DFT results

Calculations on a mercury dopant on an indium site (HgIn) in Ba2InReO6 in Fm-3m (1 out of 4) with PBEsol yield an energy of substitution of 2.66 eV.

Calculations on a (110) slab of ZnAl3 in P4/mmm (8.0 Å slab) with r2SCAN yield a computed E_gap of 0.00 eV.

Calculations on La4CoBiSb in Amm2 with r2SCAN yield an average volume per atom of 30.4 Å³/atom.

Calculations on HgZnSTe in Cm with PET-MAD-S 1.6+D3(BJ) (machine-learned potential) yield a compression modulus of 53 GPa.

Calculations on a (010) slab of YRh2Bi2 in Pmmn (9.5 Å slab) with TM yield a N(E) within ~0.2 eV of EF of 0.579 states/eV per atom.

With r2SCAN, we obtain for a neutral Cd vacancy (site 2 of 3) in Cd3Se2Te in Fdd2 (24-atom cell) a mean outward NN displacement Δr around the defect of -0.418 Å and a maximum displacement of a host atom from its unrelaxed position of 1.004 Å.

With WC, we obtain for a (10-10) slab of SrSiV2O8 in P-3 (13.8 Å slab) a CBM depth below vacuum of 5.53 eV.

With HISS, we obtain for a (100) slab of LaIrRhAs2 in P4/nmm (4.3 Å slab) (remark: doubtful) a vacuum work function of 3.83 eV.

With MS1, we obtain for a (100) slab of ordered InP0.5As0.5 in Pmn2_1 (10.6 Å slab) (remark: doubtful: it includes the strain energy of another functional's geometry) a surface formation energy of 0.60 J m⁻².

With PBEsol, we obtain for Au5Cu4Ga2 in C2/m a compression modulus of 150 GPa.

Calculations on a (100) slab of Cs2MgCl4 in I4/mmm (5.1 Å slab) with N12-SX yield a computed smallest valence-to-conduction band gap at the same k-point of 5.827 eV.

Calculations on Li substituting for Cd in CdHg2STe2 in Cm (1 in 6) with HSE06 (remark: doubtful: it includes the strain energy of another functional's geometry) yield an energy of substitution of 0.09 eV.

Calculations on a (100) slab of Ta2Sn in I4/mmm (8.8 Å slab) with HSE06 (remark: doubtful: it includes the strain energy of another functional's geometry) yield a surface formation energy of 2.40 J m⁻².

With PBEsol+DMFT, we obtain for a ruthenium dopant on a cobalt site (RuCo) (4-fold site) in YCo2P2 in P4/nmm (1 out of 16) a maximum PM-phase persistent d-shell moment of 0.312 Bohr magnetons and a max. d-shell μ_inst of 1.454 Bohr magnetons.

With rVV10, we obtain for Cd substituting for In (site 2 of 2) in epsilon-InSe in P-6m2 (1 in 16) (remark: doubtful: the moment doesn't fit the electron count, so bands are partly filled on this k-mesh) a total magnetization of the cell of 0.544 Bohr magnetons and a largest local spin magnetic moment μ_spin of 0.035 Bohr magnetons.

Calculations on a (100) slab of AgCu2PSe4 in I-42m (8.6 Å slab) with HSE06 yield a computed smallest valence-to-conduction band gap at the same k-point of 1.654 eV.